First-principles data

Task: estimate the DFT-r2SCAN result for spinel Lu2MnS4.
Answer: magnetic moment per atom 0.00 μB/atom

Q: What does DFT-r2SCAN give for SrTi2Nb2O6 in No. 123?
A: The magnetic moment per atom is 0.00 μB/atom.

Q: What does r2SCAN+U give for CoF2 in P42/mnm?
A: The magnetic moment per atom is 0.00 μB/atom.

Q: What does DFT-r2SCAN give for ScTi3N4 in No. 139?
A: The magnetic moment per atom is 0.00 μB/atom.

Task: estimate the DFT-r2SCAN result for BiZrRuO6 in No. 149.
Answer: magnetic moment per atom 0.00 μB/atom

Task: estimate the r2SCAN0 result for SrDy2O4 in Pnma (remark: 4f moments left out).
Answer: magnetic moment per atom 0.00 μB/atom

Q: What does r2SCAN+rVV10 give for Hf2GaN in P63/mmc?
A: The magnetic moment per atom is 0.00 μB/atom.

Q: What does DFT-PBEsol give for Ni3Sn-type Ti3In?
A: The magnetic moment per atom is 0.00 μB/atom.

Task: estimate the r2SCAN+rVV10 result for CuAuIn2Te2Se2 in No. 5.
Answer: magnetic moment per atom 0.00 μB/atom

Task: estimate the DFT-r2SCAN result for Zr4NbC5 in No. 12.
Answer: magnetic moment per atom 0.00 μB/atom

Task: estimate the r2SCANh result for AgBiW2O8 in No. 12.
Answer: magnetic moment per atom 0.00 μB/atom

Q: What does r2SCANh give for Ga8O5(BO4)(BO3)3 in No. 8?
A: The magnetic moment per atom is 0.00 μB/atom.

Q: What does DFT-PBEsol give for MgNi4As2 in No. 136?
A: The magnetic moment per atom is 0.00 μB/atom.

Task: estimate the r2SCAN+rVV10 result for HfSe2S in No. 11.
Answer: magnetic moment per atom 0.00 μB/atom

Q: What does r2SCAN+U give for BaCo2(PO4)2·H2O in C2?
A: The magnetic moment per atom is 0.00 μB/atom.

Task: estimate the DFT-r2SCAN result for Sr9Pb3N2 in P-3m1.
Answer: magnetic moment per atom 0.06 μB/atom

Task: estimate the r2SCAN+rVV10 result for La5AgSe8 in No. 82.
Answer: magnetic moment per atom 0.00 μB/atom

Q: What does DFT-r2SCAN give for CaAl2O4 in No. 4?
A: The magnetic moment per atom is 0.00 μB/atom.

Q: What does r2SCAN+rVV10 give for Mg3ZnO4 in No. 8?
A: The magnetic moment per atom is 0.00 μB/atom.

Task: estimate the DFT-r2SCAN result for alpha-ZnP2O6 in C2/c.
Answer: magnetic moment per atom 0.00 μB/atom

Q: What does r2SCAN+rVV10 give for LiSnAs in No. 166?
A: The magnetic moment per atom is 0.00 μB/atom.

Q: What does DFT-HSE06 give for MgTiN2 in No. 141?
A: The magnetic moment per atom is 0.00 μB/atom.

Task: estimate the r2SCAN+U result for CuCdVO4 in No. 63.
Answer: magnetic moment per atom 0.00 μB/atom

Q: What does HSEsol give for La2Sn2O7 pyrochlore?
A: The magnetic moment per atom is 0.00 μB/atom.